Q: What does r²SCAN give for Nb9O25P(101) (I-4) (another cut) (remark: may be polar)?
A: The surface energy per unit area is 1.04 J/m2.

Task: estimate the r²SCAN+rVV10 result for BeF2(0001) (R-3m).
Answer: surface energy per unit area 0.21 J/m2

Q: What does r²SCAN give for the (310) surface of ThGeO4 (I41/amd)?
A: The surface energy per unit area is 1.07 J/m2.

Q: What does r²SCAN give for the (011) surface of La15MoO16Se4S8 (Pmm2)?
A: The surface energy per unit area is 0.82 J/m2.

Q: What does r²SCAN give for the (211) surface of ZrRuB (Pmma)?
A: The surface energy per unit area is 2.64 J/m2.

Q: What does r²SCAN+rVV10 give for the (01-12) surface of Mg5SeS4 (R-3m)?
A: The surface energy per unit area is 0.89 J/m2.

Task: estimate the r²SCAN+rVV10 result for Al7As4PS3(310) (Pmc21).
Answer: surface energy per unit area 0.81 J/m2

Task: estimate the r²SCAN result for Bi4CsGaTa9W4(001) (P2/m).
Answer: surface energy per unit area 0.22 J/m2